Calculated properties

gas-phase dissociation MnCp(CO)(NH3) → Mn(CO)(NH3) + Cp
functional: PBE0-D3(BJ)//ωB97X-D3(BJ)
remark: not checked against measurements; a ground state's spin is unsure
bond cleavage energy at 0 K: 3.28 eV

initially clean Si(100)-p(2×2) with buckled dimers after adsorption of 13.5 S atoms per nm², reaction H2S(g) → S(surface) + H2(g), 1.18 nm² cell
functional: RPBE//r²SCAN+rVV10
remark: r2SCAN+rVV10 missed its lab check on metals; a rebuilt layer, which a real surface needn't reach
integral reaction energy at this coverage, averaged from zero coverage: -1.02 eV